Calculated properties

CuAu-ordered CuInS2 in P-4m2, Ag substituting for In, 1 in 8
functional: PBEsol
substitutional energy: 1.59 eV

dimagnesium tricarbide (Mg2C3) in C2/m, Li_Mg center, substitution level 1/24
functional: r2SCAN
substitutional energy: 0.76 eV

GeSiCSn in Pmc21, Ga substituting for Si, 1 in 8
functional: optB88-vdW
remark: doubtful: it includes the strain energy of another functional's geometry
substitutional energy: 0.38 eV

AlB2-type MnB2 in P6/mmm, V substituting for Mn, 1 in 8
functional: r2SCAN
substitutional energy: -0.80 eV

InAl4PAs4 in Imm2, Mg substituting for Al (site 2 of 4), 1 in 20
functional: PBEsol
substitutional energy: 0.80 eV

Co2Al5 in P63/mmc, Ir_Co center (12-fold site), substitution level 1/8
functional: PBEsol
substitutional energy: -0.89 eV

Ca2SbAt in R-3m, Br_At center, substitution level 1/7
functional: HSE06
remark: doubtful: it includes the strain energy of another functional's geometry
substitutional energy: -0.20 eV

Co4Al13 in Pnnm, Hg_Al center (site 8 of 15), substitution level 1/78
functional: r2SCAN
substitutional energy: 1.42 eV

TaNi3 in P63/mmc, vanadium substitutional on Ta, substitution level 1/6
functional: PBEsol
substitutional energy: 0.57 eV

Hf8CN4 in R-3m, O substituting for N (site 2 of 2), 1 in 8
functional: PBEsol
substitutional energy: -0.80 eV

D022 niobium trialuminide in I4/mmm, Sn_Al center (site 1 of 2), substitution level 1/27
functional: HSE06
substitutional energy: 1.46 eV

In2GaAl3P6 in P3m1, Pb_In center (site 1 of 2), substitution level 1/6
functional: PBEsol
substitutional energy: 1.56 eV

diarsenic tritelluride (As2Te3) in P-1, S_As center, substitution level 1/18
functional: r2SCAN+D3(BJ)
substitutional energy: 0.89 eV

Hf5Si3 in P63/mcm, W_Si center, substitution level 1/12
functional: SCAN+rVV10
remark: doubtful: it includes the strain energy of another functional's geometry
substitutional energy: 3.17 eV

α-silver gallate, H_O center, substitution level 1/14
functional: r2SCAN
substitutional energy: 4.30 eV

Bi2InSb3Te9 in P3m1, Sn_Bi center (site 1 of 2), substitution level 1/6
functional: rVV10
substitutional energy: 0.17 eV